Ca6O8V in No. 139
functional: HSE
calculated band gap: 2.73 eV

AgGaMg in No. 107
functional: r²SCAN
calculated band gap: 0.00 eV

CoY6Zn5 in No. 71
functional: r²SCAN
calculated band gap: 0.00 eV

SrAg(HF2)F4 in P-1
functional: HSE
calculated band gap: 3.94 eV

Na2Ag2ThSe4 in C2/m
functional: HSE
calculated band gap: 1.85 eV

C7H7ClCoN2O4 in No. 15
functional: HSE
calculated band gap: 4.41 eV

O6PdSb2 in No. 150
functional: HSE
calculated band gap: 0.18 eV

MgPd5Te in No. 123
functional: r²SCAN
calculated band gap: 0.00 eV

GaRu5Ti6 in No. 71
functional: r²SCAN
calculated band gap: 0.00 eV

B2CrO4 in No. 15
functional: HSE
calculated band gap: 3.29 eV

Ca2IrO6Sc in No. 12
functional: r²SCAN
calculated band gap: 0.00 eV

K2GeSeS2 in P-1
functional: r2SCAN+rVV10
calculated band gap: 2.52 eV

AuPdPtSc in No. 119
functional: r²SCAN
calculated band gap: 0.00 eV

AlGaSn in No. 216
functional: HSE
calculated band gap: 0.00 eV

S3Sc2 in No. 164
functional: HSE
calculated band gap: 2.51 eV
experimental value: S3Sc2 (Fddd): band gap 2.78 eV

AsMnS in No. 14
functional: r²SCAN
calculated band gap: 0.00 eV

FeKS3Zr in No. 63
functional: HSE
calculated band gap: 0.00 eV

AcGaO6W in No. 149
functional: HSE
calculated band gap: 4.14 eV

CeLi2SSe2 in No. 65
functional: r²SCAN
calculated band gap: 0.86 eV

PdPt2F9 in C2
functional: HSE
calculated band gap: 1.08 eV

SrZn3Ti4O12 in Im-3
functional: r²SCAN
calculated band gap: 2.35 eV

PrS6Y3 in No. 11
functional: HSE
remark: 4f levels left out
calculated band gap: 1.85 eV

Ca6IrPdSr2 in No. 225
functional: r²SCAN
calculated band gap: 0.00 eV

NNpOsP in No. 129
functional: r²SCAN
calculated band gap: 0.00 eV

K3Mg2S6U in No. 12
functional: r²SCAN
calculated band gap: 1.54 eV

La6Au2N in P21/c
functional: r²SCAN
calculated band gap: 0.00 eV

Br2Cl2PtTl2 in No. 25
functional: HSE
calculated band gap: 2.12 eV

Au3Nb2 in No. 139
functional: r²SCAN
calculated band gap: 0.00 eV

AsCaPd3 in No. 74
functional: r²SCAN
calculated band gap: 0.00 eV

LiFeP in P4/nmm
functional: HSE
calculated band gap: 0.32 eV

Hf3Ti2Zn in Cmmm
functional: r²SCAN
calculated band gap: 0.00 eV

BO3Y in No. 40
functional: HSE
calculated band gap: 6.36 eV